uptake of H⁺ and Cl⁻ ions by the [Ge(OH)5]⁻ anion in aqueous medium to form [GeCl(OH)4]⁻ plus H2O by r2SCAN-D4/SMD//B3LYP-D4 with no outer waters and a literature proton hydration energy (remark: not checked against measurements, and ωB97M-V/SMD's mean absolute error on binding constants is 8.1 log units) → log10 of the equilibrium constant at 25 °C 12.0
reaction [MoO2(OH)2(H2O)] + C6H8O7 ⇌ [MoO2(C6H7O7)(OH)] + 2 H2O in aqueous solution, ligand, in any protonation state: citrate by r2SCAN-D4/SMD//B3LYP-D4 with no outer waters (remark: not checked against measurements, and ωB97M-V/SMD's mean absolute error on binding constants is 8.1 log units) → log10 of the equilibrium constant at 25 °C 4.7
aqueous equilibrium [Ti(OH)4(H2O)2] + HSO3⁻ + H⁺ ⇌ [Ti(SO3)(OH)2(H2O)2] + 2 H2O, ligand, in any protonation state: sulfite by LC-ωPBE-D3(BJ)/SMD//B3LYP-D4 with no outer waters and a literature proton hydration energy (remark: not checked against measurements, and ωB97M-V/SMD's mean absolute error on binding constants is 8.1 log units) → log10 of the equilibrium constant at 25 °C 12.4
the aqueous equilibrium [WO3(OH)]⁻ + C2H5NO2 ⇌ [WO2(C2H4NO2)(OH)2]⁻, ligand, in any protonation state: glycinate by DLPNO-CCSD(T)/CBS//B3LYP-D4 plus ωB97M-V/SMD solvation with no outer waters (remark: not checked against measurements, and ωB97M-V/SMD's mean absolute error on binding constants is 8.1 log units) → log10 of the equilibrium constant at 25 °C 2.0
uptake of H⁺ and Cl⁻ ions by the [GeCl2(OH)3]⁻ anion in aqueous medium to form [GeCl3(OH)2]⁻ plus H2O by DLPNO-CCSD(T)/CBS//B3LYP-D4 plus ωB97M-V/SMD solvation with no outer waters and a literature proton hydration energy (remark: not checked against measurements, and ωB97M-V/SMD's mean absolute error on binding constants is 8.1 log units) → log10 of the equilibrium constant at 25 °C 4.5
conversion of [Hf(OH)2(H2O)6]²⁺ to [Hf(C2H5NO2)(OH)2(H2O)3]²⁺ in water with uptake of one C2H5NO2 and loss of 3 H2O, ligand, in any protonation state: glycinate by ωB97M-V/C-PCM//B3LYP-D4 with no outer waters (remark: not checked against measurements, and ωB97M-V/SMD's mean absolute error on binding constants is 8.1 log units) → log10 of the equilibrium constant at 25 °C 13.2
solution-phase exchange [Si(C2H4NO2)(OH)4]⁻ + C2H5NO2 ⇄ [Si(C2H4NO2)2(OH)3]⁻ + H2O (solvent: water), ligand, in any protonation state: glycinate by r2SCAN-D4/SMD//B3LYP-D4 with 12 explicit outer waters (remark: not checked against measurements, and ωB97M-V/SMD's mean absolute error on binding constants is 1.8 log units) → log10 of the equilibrium constant at 25 °C -6.1
reaction [Ge(OH)6]²⁻ + C6H6O2 ⇌ [Ge(C6H4O2)(OH)4]²⁻ + 2 H2O in aqueous solution, ligand, in any protonation state: catecholate by PBE0-D3(BJ)/SMD//B3LYP-D4 with no outer waters (remark: not checked against measurements, and ωB97M-V/SMD's mean absolute error on binding constants is 8.1 log units) → log10 of the equilibrium constant at 25 °C 13.7
aqueous equilibrium [Si(C6H4O2)(OH)3]⁻ + C6H6O2 ⇌ [Si(C6H4O2)2(OH)]⁻ + 2 H2O, ligand, in any protonation state: catecholate by ωB97M-V/C-PCM//B3LYP-D4 with no outer waters (remark: not checked against measurements, and ωB97M-V/SMD's mean absolute error on binding constants is 8.1 log units) → log10 of the equilibrium constant at 25 °C 5.4
uptake of H⁺ and Cl⁻ ions by the [CrO3(OH)]⁻ anion in aqueous medium to form [CrO3Cl]⁻ plus H2O by ωB97M-V/C-PCM//B3LYP-D4 with no outer waters and a literature proton hydration energy (remark: not checked against measurements, and ωB97M-V/SMD's mean absolute error on binding constants is 8.1 log units) → log10 of the equilibrium constant at 25 °C 3.7
solution-phase exchange [TeOF3(OH)2]⁻ + HF ⇄ [TeOF4(OH)]⁻ + H2O (solvent: water) by ωB97M-V/SMD//B3LYP-D4 with no outer waters (remark: not checked against measurements, and ωB97M-V/SMD's mean absolute error on binding constants is 8.1 log units) → log10 of the equilibrium constant at 25 °C 3.3, standard Gibbs energy of reaction at 25 °C -18.7 kJ/mol
uptake of H⁺ and Cl⁻ ions by the [NbO(OH)4(H2O)]⁻ anion in aqueous medium to form [NbOCl(OH)3(H2O)]⁻ plus H2O by PBE0-D3(BJ)/SMD//B3LYP-D4 with 12 explicit outer waters (remark: not checked against measurements, and ωB97M-V/SMD's mean absolute error on binding constants is 1.8 log units) → log10 of the equilibrium constant at 25 °C 3.0
aqueous equilibrium [NbO(O2)(OH)2(H2O)2]⁻ + H2O2 ⇌ [NbO(O2)2(H2O)2]⁻ + 2 H2O, ligand, in any protonation state: peroxide by ωB97M-V/SMD//B3LYP-D4 with no outer waters (remark: not checked against measurements, and ωB97M-V/SMD's mean absolute error on binding constants is 8.1 log units) → log10 of the equilibrium constant at 25 °C 4.8, standard Gibbs energy of reaction at 25 °C -27.4 kJ/mol
solution-phase exchange [VO(O2)2(H2O)]⁻ + H2O2 ⇄ [VO(H2O2)(O2)2]⁻ + H2O (solvent: water), ligand, in any protonation state: peroxide by PBE0-D3(BJ)/SMD//B3LYP-D4 with no outer waters (remark: not checked against measurements, and ωB97M-V/SMD's mean absolute error on binding constants is 8.1 log units) → log10 of the equilibrium constant at 25 °C -4.0
solution-phase exchange [WO3(OH)]⁻ + H2O2 ⇄ [WO2(O2)(OH)]⁻ + H2O (solvent: water), ligand, in any protonation state: peroxide by LC-ωPBE-D3(BJ)/SMD//B3LYP-D4 with no outer waters (remark: not checked against measurements, and ωB97M-V/SMD's mean absolute error on binding constants is 8.1 log units) → log10 of the equilibrium constant at 25 °C 4.3
[Hf(OH)4(H2O)2](aq) + C2F3O2⁻(aq) + H⁺(aq) ⇌ [Hf(C2F3O2)(OH)3(H2O)2](aq) + H2O, ligand, in any protonation state: trifluoroacetate by LC-ωPBE-D3(BJ)/SMD//B3LYP-D4 with no outer waters and a literature proton hydration energy (remark: not checked against measurements, and ωB97M-V/SMD's mean absolute error on binding constants is 8.1 log units) → log10 of the equilibrium constant at 25 °C 8.9